First-principles data

HSE06 on r2SCAN geometries gives an O atom (bonded to 2 In and 2 Zn at 1.98 to 2.36 Å) in indium zinc oxide (amorphous, 1 In per 2 Zn) (pristine structure from quench run 7) (remark: such values missed their lab check; a learned potential made the glass) a quadrupole coupling C_Q of ¹⁷O of 3.00 MHz. r2SCAN+rVV10 gives the band of the rock of CH3 bonded to Si (the 3rd highest in wavenumber of 3 such; one mode per cell) at the reacting site after the step SiMe3(NMe2) → SiMe3* + NMe2* on bare Al(111) (1.1 nm² cell) (remark: not checked against measurements; the product may have lower forms) an infrared intensity (per cell, field normal to the surface) of 0.0 km/mol. r2SCAN+rVV10 gives anatase-type TiO₂ with 1 Zn on the Ti sublattice and 1 Zn in interstitial positions per 16 formula units (lowest-energy config. found, stress = 0, s.g. Pmm2, ideal-anatase axes a ≤ b) (remark: not checked against measurements; functionals give different space groups) a lattice constant a of 3.797 Å, a lattice constant b of 3.828 Å, a lattice constant c of 9.505 Å and a volume per formula unit of 34.54 Å³. r2SCAN on HSE06 geometries gives the magnesium-carbon pair (Mg_{Zr}–C_{O}) in baddeleyite (O₂Zr) (charge 0, spin 1, on the O site with 3 Zr at a mean 2.09 Å, about C1 symmetry, nucleus: O with 1 C at 1.32 Å, 1 Mg at 2.16 Å and 2 Zr at 2.21 to 2.75 Å, 1.32 Å from the atom with the most spin) a quadrupole coupling eQVzz/h of ¹⁷O of -5.55 MHz and a net spin on the atom (in its Voronoi cell) of 0.277 electrons.